Within PET-OMAD-S (machine-learned potential), the (100) surface of CaMg5La2 [I4/mmm] (9.9 Å film) (remark: doubtful: the cells may differ in a second way, such as a distortion that only some of them made, so their differences needn't come from the stated change) is found to have a surface energy of 0.64 J/m².
Within LDA (VWN), a Ti2Ru3Al(1 0 1) slab [P4/mmm] (t_film = 8.6 Å) (remark: doubtful: it includes the strain energy of another functional's geometry) is found to have a surface energy of 3.21 J/m².